DFT results

| crystal | space group | case | functional | remark | result |
|---|---|---|---|---|---|
| Hf1 Pd8 | I4/mmm | - | r2SCAN | metallic, and in good metals electrons carry most of the heat | bulk/shear modulus ratio 3.11; longitudinal wave speed cL 4.62 km/s; transverse elastic wave velocity vt 2.19 km/s; vm 2.47 km/s; Debye temperature θD 296 K; glass limit of κ_lat 0.81 W m-1 K-1 |
| CaLa3Sn2 | Ibam | 119Sn Mössbauer spectrum | r2SCAN | - | isomeric shift of Sn referred to CaSnO₃ or SnO₂ 1.84 mm/s; quadrupole splitting ΔEQ of Sn -0.31 mm/s; electric field gradient Vzz at Sn 3.70 ×10²¹ V/m²; Sn quadrupolar asymmetry parameter ηQ 0.15 |
| Mg4AuBi | P4/mmm | - | r2SCAN | - | unscreened intraband plasma energy 4.70 eV; minimum unscreened plasma energy over polarizations 4.65 eV; energy of the lowest-lying plasmon 10.88 eV; total solar absorptance of an opaque surface 47 %; luminous transmittance of a 10 nm thick film 34 %; spectral width of the indefinite-permittivity range 0.00 eV |
| Cu3 S2 Tl1 | C2/m | - | r2SCAN | - | bulk elastic modulus 50 GPa |
| In5 Ir2 Mg4 | P2/m | - | r2SCAN | - | mean Bader effective charge QB of Mg 1.57 e; mean Bader effective charge QB of Ir -2.16 e; mean Bader effective charge QB of In -0.39 e |
| Hf3 Rh2 Ta1 | P4/mmm | - | r2SCAN | - | density of states at the Fermi level 0.57 per eV per atom |
| Al2 Ni6 Y3 | Im3̄m | - | r2SCAN | - | mean Bader effective charge QB of Y 1.46 e; mean Bader effective charge QB of Ni -1.08 e; mean Bader effective charge QB of Al 1.10 e |
| Ge4 Ir3 La2 Ru1 | P4̄m2 | - | r2SCAN | - | ε2^inter(0.5 eV) 46; ε2^inter(0.75 eV) 33; ε2^inter(1 eV) 34; ε2^inter(1.25 eV) 25; ε2^inter(1.5 eV) 22; ε2^inter(2 eV) 17 |